Na₂SiTeO₆ (#146) | derived from diffusion Monte Carlo on cohesion (with LDA's fixed nodes) and from the RPA on formation and cohesion (on r2SCAN's orbitals) | RPA underbinding in the cohesive energy: 0.08 eV/atom
AlGaZnS₄(101) surface (#82) | r2SCAN meta-GGA | surface energy: 0.7 J m⁻²
GaNb₃Si(021) surface (#65) | r2SCAN meta-GGA | E_vac − EF: 4.2 eV
Ag₂SrGeS₄(100) surface (#40) | r2SCAN meta-GGA | surface energy: 0.5 J m⁻²
AlAcO₃ (#221) | HSEsol | cell volume per atom: 11 Å^3/atom
Sr₃B₂S₆ (#15) | HSE06 hybrid DFT | E (HSE06): 53 GPa | shear modulus of elasticity: 20.8 GPa | bulk modulus calculated with the HSE06 hybrid functional: 37 GPa | Poisson ratio ν of the polycrystalline aggregate: 0.264
NiTiB₃ (#63) | r2SCAN meta-GGA (remark: the magnetic order is undecided) | max. atomic moment: 0.23 μB | magnetisation μ0M: 0.09 T | absolute spin polarisation at the Fermi level: 20 % | energy gain of the FM state over the most stable alternative spin configuration: 1 meV per magnetic atom
tetragonal zircon VBiO₄(310) surface (#141) | r2SCAN meta-GGA | surface energy: 0.5 J m⁻²
CuSiO₃ (#51) | DFT (r2SCAN) | r2SCAN mean-field band gap underlying one-shot GW: 1.66 eV
MgSeO₄ (#62) | r2SCAN meta-GGA | cell volume per atom: 12 Å^3/atom
Sc₄AsS₃ (#166) | r2SCAN meta-GGA | net spin moment: 0.0 μB/atom
BaGdCuTe3 (Cmcm) | r2SCAN meta-GGA (remark: the magnetic order is undecided) | max. atomic moment: 7.02 μB | magnetisation μ0M: 0.00 T | energy gain of the FM state over the most stable alternative spin configuration: -1 meV per magnetic atom
Ca₄N₂S (#62), start: HSE06 | G₀W₀@HSE06 | smallest direct quasiparticle gap from G0W0 on top of HSE06: 3.45 eV | smallest vertical gap relative to the band gap Eg, both from HSE06-based G₀W₀: 0.00 eV
BiV2O6 (P-1) | r2SCAN+U | cell volume per atom: 12 Å^3/atom
Sn₂Rb₂O₃ (#166) | evGW0 | theoretical energy gap: 2.6 eV
Fe₆ZrGe₆ (#191) | r2SCAN meta-GGA | net spin moment: 0.0 μB/atom
rhombohedral Ge₄Sb₂Te₇ | r2SCAN+rVV10 | shear modulus of elasticity: 29 GPa | modulus of elasticity in tension: 70 GPa
Ni₄CaB (#191) | r2SCAN meta-GGA | orientationally averaged coefficient of linear thermal expansion αL at 300 K from fully quasiharmonic r²SCAN calculations: 12.0 ppm/°C | degree of cancellation of the positive thermal expansivity contribution by negative-γ phonon modes at T = 300 K (r2SCAN meta-GGA): 0.00 %
scheelite-type BaMoO4 (I41/a) | r2SCAN meta-GGA | net spin moment: 0.0 μB/atom
La3FeO6 (Cmc21) | HSE06 hybrid DFT | theoretical energy gap: 4.3 eV
Hf2NiAl3 (R-3m) | r2SCAN meta-GGA | cell volume per atom: 16 Å^3/atom
BaNa₂SiS₄ (#121) | r2SCAN meta-GGA | cell volume per atom: 25 Å^3/atom
In₃Mn (#136) | r2SCAN meta-GGA | enthalpy of formation: 0.0 eV/atom
NaCl-type CaSe(100) surface | r2SCAN meta-GGA | surface energy: 0.5 J m⁻²